Simulation summary

| formula | space group | case | theory | calculated band gap [eV] |
|---|---|---|---|---|
| Ni2YGe | No. 166 | - | WC | 0.0 |
| Sc3Zn2Ga | P-3m1 | -1.6% biaxial strain in the (0001) plane | HSE06 | 0.0 |
| silver tetrachloroaurate | No. 15 | under biaxial strain of +2% in the (001) plane | HSE06+D3(BJ) | 2.0 |
| delafossite copper indium oxide | - | - | evGW@r2SCAN | 2.1 |